Simulation summary

r2SCAN gives LaY7O12 [No. 24] a 5d-projected electron count per La site in the occupied bands of 1.2, a mean energy of the filled lanthanum 5d states measured from the valence band edge of -2.00 eV, a 4f-projected electron count per La site in the occupied bands of 0.2, a mean energy of the filled lanthanum 4f states measured from the valence band edge of -1.03 eV, a 4d-projected electron count per Y site in the occupied bands of 1.2 and a mean energy of the filled yttrium 4d states measured from the valence band edge of -1.98 eV.